Computed values

* zinc-blende MgSe (space group F-43m), Mn substituting for Mg, 1 in 27: AM05 (remark: doubtful: it includes the strain energy of another functional's geometry) energy of substitution 2.10 eV
* hcp Co (space group P63/mmc), Be substituting for Co, 1 in 36: PBEsol energy of substitution -0.22 eV
* Rh4NiSi2 (space group No. 166), As_Si center, 1 out of 8: PBEsol energy of substitution 0.91 eV
* Al2BAs3 (space group No. 119), Ga_B center, 1 out of 5: HSE06 (remark: doubtful: it includes the strain energy of another functional's geometry) energy of substitution -2.19 eV